First-principles data

Formula & Space group & Case & Method & Result & measured \\
\hline
NaSbO$_{3}$ & Pnma, #62 & - & r²SCAN & ρ$_{calc}$ 5.09 g/cm³; decomposition energy (negative if stable) 163 meV per atom; cohesion energy 4.05 eV/atom & NaSbO3 (R-3): density 4.8 g/cm³ (powder, commercial grade, about 95% pure) \\
RbLaTc2O6 & P4/mmm & - & r²SCAN & ρ$_{calc}$ 6.79 g/cm³; cohesion energy 5.72 eV/atom & - \\
B8Se12S3I6 & P-6c2 & - & r2SCAN+rVV10 & ρ$_{calc}$ 3.65 g/cm³; decomposition energy (negative if stable) 34 meV per atom; cohesion energy 3.63 eV/atom & - \\
RuNiSr₂O₆ & I4/m, tetragonal & - & r2SCAN+U & ρ$_{calc}$ 5.96 g/cm³; Fermi-level density of states 0.483 per eV per atom & - \\
SrMoO$_{3}$ & P2$_{1}$/m, #11 & - & r2SCAN+U & ρ$_{calc}$ 5.99 g/cm³; decomposition energy (negative if stable) -38 meV per atom & SrMoO3 (cubic perovskite, Pm-3m): density 6.127 g/cm³ (theoretical density) \\
cubic Pb$_{2}$MgTeO$_{6}$ & - & - & r²SCAN & ρ$_{calc}$ 8.64 g/cm³; decomposition energy (negative if stable) 6 meV per atom; cohesion energy 4.28 eV/atom & - \\
Mg$_{3}$Bi$_{2}$ & Pn$\bar{3}$m, #224 & no spin & r2SCAN+rVV10 & ρ$_{calc}$ 5.33 g/cm³; cohesion energy 2.29 eV/atom & Mg3Bi2 (P-3m1): density 5.95 g/cm³ \\
Sr$_{3}$N$_{2}$(CN$_{2}$)$_{2}$ & P$\bar{1}$, #2 & - & r²SCAN & ρ$_{calc}$ 3.50 g/cm³; cohesion energy 5.33 eV/atom & - \\